Simulation summary

formula	space group	method	V/N [Å3/atom]
FeRh5	C2/m, No. 12	r²SCAN	13.6
Rh13Ir3	Amm2, No. 38	r²SCAN	13.8